Calculated properties

r²SCAN predicts that La₃CrWO₆S₃ (P6₃/m) has a mean phonon frequency (La) of 122 cm-1, a mean phonon frequency (Cr) of 240 cm-1, a mean phonon frequency (W) of 197 cm-1, a mean phonon frequency (O) of 429 cm-1 and a mean phonon frequency (S) of 251 cm-1.